Computed values

[r2SCAN+D3(BJ)] orthorhombic AgBiSCl2 (space group Cmcm), Sn-for-Bi substitution, sublattice concentration 1/6: unit-cell edge length a = 4.001 Å, cell parameter along the b axis = 13.33 Å, lattice parameter c = 8.822 Å, average distance from the impurity site to the 8 nearest atoms = 3.002 Å, relative change in mean atomic volume = -0.864 %
[GGA-PBEsol] ε-dititanium nitride (space group P42/mnm), (0 0 1) facet, 6.0 Å slab: average nearest-neighbour interatomic distance = 1.969 Å, distance between the top and bottom atomic planes of the slab = 4.483 Å, shortest interatomic contact = 1.887 Å
[GGA-PBE] orthorhombic Ag3In intermetallic (space group Cmmm), neutral native Ag interstitial, biaxially strained by +0.5% in the (110) plane, cell of 32 atoms: D(E) averaged from about 0.4 eV below to about 0.4 eV above E_F = 0.280 states/eV per atom
[DFT-LDA] cubic lead telluride (space group Fm-3m), (1 1 0) facet, 9.0 Å slab: surface formation energy = 0.40 J/m^2
[GGA-PBE] silica, (100) slab, ≈13 Å thick, O → Se substitution at the outermost O sites: theoretical E_gap = 0.00 eV
[MS2] rhombohedral Mg2GeSiO6 (space group R3), neutral O vacancy defect (site 2 of 2), periodic cell with 40 atoms: theoretical largest gap near E_F = 3.560 eV, theoretical occupied-unoccupied gap = 3.560 eV
[GGA-PBEsol] tetragonal LaPt2GeSi (space group P4/nmm), (1 0 0) facet, 8.7 Å slab: WF = 4.11 eV
[DFT-LDA] hexagonal ordered Sn0.25Si0.75 (space group P-6m2) (remark: doubtful): D(E) averaged from about 0.4 eV below to about 0.4 eV above E_F = 0.083 states/eV per atom
[GGA-PBEsol] Pd2Au3Sb2Si3 (space group P2/m): D_calc = 10.34 g cm⁻³, average nearest-neighbour interatomic distance = 2.589 Å, unit-cell edge length a = 6.385 Å, cell parameter along the b axis = 2.970 Å, lattice parameter c = 9.840 Å, lattice angle β of the conventional cell = 103.0 deg
[GGA-PBE] pseudobrookite ferric titanate, (0 0 1) facet, 15.2 Å slab (remark: not the ground state): magnetic moment per atom = 1.24 Bohr magnetons per atom
[HSE06 hybrid DFT] CaFCl (space group P63/mmc), neutral H interstitial, 24-atom cell: theoretical largest gap near E_F = 3.478 eV, theoretical occupied-unoccupied gap = 3.478 eV, net spin magnetization integrated over the cell = 1 Bohr magnetons, maximum local spin moment = 0.660 Bohr magnetons
[r2SCAN meta-GGA] tetragonal lithium indium oxide, (1 1 0) facet, 6.1 Å slab: E_vac − E_CBM = 3.57 eV
[r2SCAN meta-GGA] trigonal Cs2PdC2 (cesium palladium carbide) (space group P-3m1), Ga-for-C substitution, sublattice concentration 1/12: substitutional energy = 2.79 eV
[MACE-MPA-0 (machine-learned potential)] NbWMo2S8 (space group P3m1), neutral W-on-Mo antisite (site 1 of 2), 36-atom cell, from the pure elements (remark: doubtful: it includes the strain energy of another functional's geometry): formation enthalpy = 0.16 eV
[DFT-LDA] MoGeSi (space group I4mm), (110) surface, 6.9 Å film: D(E) averaged from about 0.2 eV below to about 0.2 eV above E_F = 0.704 states/eV per atom
[PET-MAD-S 1.6 (machine-learned potential)] monoclinic Hf4AgCu intermetallic (space group C2/m) (remark: without LO-TO splitting): top zone-centre optical mode = 170 cm^-1
[PBE+D3(BJ)] monoclinic PtSSe (space group P21/m), two-dimensional crystal, 1L: E_form = -0.27 eV atom⁻¹
[GGA-PBE] rhombohedral ScGa2AlO6 (scandium gallium aluminum oxide) (space group R3), Hf-for-Sc substitution, sublattice concentration 1/4: unit-cell edge length a = 5.127 Å, lattice parameter c = 13.67 Å, average distance from the impurity site to the 6 nearest atoms = 2.104 Å, relative change in mean atomic volume = 2.155 %
[r2SCAN+rVV10] GeSb2Te4 (space group R3m), sheet, 2 layers: average nearest-neighbour interatomic distance = 2.966 Å, vertical distance between the top and bottom atoms = 25.22 Å, mean layer spacing = 14.16 Å
[rev-vdW-DF2] monoclinic Bi4Se4IBr3 (space group Pm): E_form = -0.64 eV atom⁻¹
[SevenNet-l3i5 (machine-learned potential)] rhombohedral InAlO3 (indium aluminum oxide) (space group R3c): V/N = 10.6 Å3/atom
[r2SCAN meta-GGA] HfTiN (space group Cmmm), (010) surface, 3.7 Å film: average nearest-neighbour interatomic distance = 2.095 Å, distance between the top and bottom atomic planes of the slab = 2.841 Å, shortest interatomic contact = 2.072 Å
[DFT-LDA] SnSb2Te4, In-for-Sn substitution in a sheet, sublattice concentration 1/4: theoretical largest gap near E_F = 0.289 eV, theoretical occupied-unoccupied gap = 0.000 eV
[HSE06 hybrid DFT] ordered GaTe0.5S0.5, two-dimensional crystal: theoretical E_gap = 1.65 eV
[GGA-PBEsol] HgZnTe2 (space group P3m1), (11-20) surface, 6.7 Å film: E_vac − E_VBM = 5.33 eV
[DFT-LDA] alpha-SnO (space group P4/nmm), sheet, 1 layer: cleaving energy = 0.50 J/m^2
[GGA-PBEsol] trigonal InGa2AlAs4 (indium gallium aluminum arsenide) (space group P3m1), neutral As antisite on the Ga site (site 2 of 2), pure-element reservoirs, 32-atom supercell: formation enthalpy = 1.70 eV
[r2SCAN meta-GGA] monoclinic Co4HfZrSi4 (cobalt hafnium zirconium silicide) (space group C2/m), (0 1 0) facet, 3.7 Å slab: D(E) averaged from about 0.2 eV below to about 0.2 eV above E_F = 0.763 states/eV per atom
[PW91] rhombohedral CaZnPI (space group R3m), neutral Ca antisite on the Zn site, pure-element reservoirs, 28-atom supercell (remark: doubtful: it includes the strain energy of another functional's geometry): formation enthalpy = -2.32 eV
[GGA-PBE] trigonal TaSi4C5 (space group P3m1): D(E) averaged from about 0.4 eV below to about 0.4 eV above E_F = 0.220 states/eV per atom
[GGA-PBE] antimony telluride, neutral Te vacancy defect (6-fold site) in a sheet, -2% in-plane biaxial strain, 45-atom supercell: WF = 4.25 eV
[GGA-PBEsol] LiScBiNbO6 (space group Pm) (remark: doubtful: the cell and its end members may not have kept one structure): energy relative to the composition-weighted average of LiBi2NbO6 and LiSc2NbO6 in their Pm forms = -42.60 meV atom⁻¹